Calculated properties

- ScSb3Se4Te2 (P1), neutral vacant antimony site (site 3 of 3), 30-atom supercell, elemental reference states: HSE06+D3(BJ) (remark: doubtful: it includes the strain energy of another functional's geometry) formation energy 2.6 eV
- B20 NiSi (P213), Ir substituting for Si, 1 in 16: r2SCAN substitution energy -1.5 eV
- HfV6P4 (P-6m2), neutral vacant vanadium site (11-fold site), 33-atom host supercell: HSE06 density of states within about 0.4 eV of the Fermi level 0.556 states/eV per atom
- AgZn2Ga(110) surface (P4/mmm), 7.2 Å thin film: HISS calculated band gap 0.0 eV